Calculated properties

| Compound | Symmetry | System | Theory | Result |
|---|---|---|---|---|
| tetragonal MgZrZn | P4/nmm, #129 | - | rSCAN | electronic DOS in a window of about ±0.2 eV centered on the Fermi energy 0.526 states/eV per atom |
| hexagonal CeMn₃B₂ | P6/mmm, #191 | - | PBEsol+SOC | electronic DOS in a window of about ±0.2 eV centered on the Fermi energy 1.069 states/eV per atom; maximum spin magnetic moment on a single atom 1.444 Bohr magnetons; magnitude of the largest atomic orbital magnetic moment 0.034 Bohr magnetons |
| Sr2Co3O5 | Cmmm | - | DFT-r2SCAN | electronic DOS in a window of about ±0.2 eV centered on the Fermi energy 0.297 states/eV per atom; spin polarization near EF -61.38 %; maximum spin magnetic moment on a single atom 2.404 Bohr magnetons |
| PtAg2Au2 | Cm | - | DFT-r2SCAN | electronic DOS in a window of about ±0.2 eV centered on the Fermi energy 0.288 states/eV per atom |
| orthorhombic HfTi₄N₅ | Immm, #71 | [010] axis strained by +1%, remaining dimensions unchanged | LAK | electronic DOS in a window of about ±0.2 eV centered on the Fermi energy 0.401 states/eV per atom |
| Au2In4Sn | I4mm | -1.2% uniaxial strain along [001] | DFT-PBEsol | electronic DOS in a window of about ±0.2 eV centered on the Fermi energy 0.428 states/eV per atom; elastic strain energy 0.436 meV atom⁻¹; uniaxial stress σ (positive in tension) -0.446 GPa |
| tetragonal Ta₃TiMo₂Pt₂ | I4mm, #107 | - | DFT-r2SCAN | electronic DOS in a window of about ±0.2 eV centered on the Fermi energy 0.708 states/eV per atom |
| beta-WB | Cmcm | +1.2% biaxial strain in the (001) plane | N12 | electronic DOS in a window of about ±0.2 eV centered on the Fermi energy 0.428 states/eV per atom; average band velocity magnitude at EF 6.311 10⁵ m/s; elastic strain energy 4.989 meV atom⁻¹; mean in-plane stress σ∥ (positive = tensile) 6.422 GPa |